Calculated properties

When Hf2SnGeO8 (Pm) is calculated with HSE, the calculated widest gap near the Fermi level is 3.969 eV and the calculated gap between filled and empty levels is 3.969 eV. We ran HSE on a (001) slab of LaPb (I4_1/amd) (slab thickness = 11.0 Å) and found that its calculated band gap is 0.00 eV. We ran GGA-PBEsol on the (11-20) surface of FeCo3Pd2 (P3m1) (3.9 Å film) and found that its net magnetic moment is 1.54 μB/atom. When a neutral sulfur-on-tin antisite defect in Sn3PtS7Te (R3m) (vs. pure elements, 24 atoms/cell) is calculated with HSE, the formation energy is 2.91 eV. When a (001)-oriented slab of SrCuSn2 (~9 Å thick, outermost Sn replaced by Al) is calculated with GGA-PBEsol, the mean distance to the nearest neighbour is 2.751 Å, the height between the outermost atoms is 6.924 Å and the distance from a replaced site to the nearest atom of the rest of the film is 2.379 Å. We ran r²SCAN on SrZnGa2 (Cmcm) and found that its formation energy is -0.36 eV/atom. When YZr2Ni9 (R-3m) is calculated with HSE, the calculated band gap is 0.00 eV. We ran HSE on a (100) slab of SrO3 (Aea2) (slab thickness = 8.8 Å) and found that its mean distance to the nearest neighbour is 1.691 Å, its distance between the film's outermost nuclei is 7.364 Å and its shortest distance between two atoms is 1.420 Å. We ran r²SCAN on AcCuTeO6 (P312) and found that its largest spin moment on one atom is 1.030 μB. We ran GGA-PBEsol on a neutral calcium monovacancy (next to 4 Ca and 12 Pd) in Ca3MgPd8 (P1) (vs. pure elements, 36 atoms/cell) and found that its formation energy is 2.58 eV. When the neutral copper interstitial in Ga6AlPAs6 (R3m) (cell size N_atoms = 42) is calculated with r2SCAN+D3(BJ) (remark: doubtful), the net spin moment of the cell is 0.228 μB and the largest spin moment on one atom is 0.028 μB. When the (110) surface of MgLa2Al (Fm-3m) (10.8 Å film) is calculated with GGA-PBEsol, the work function is 3.10 eV.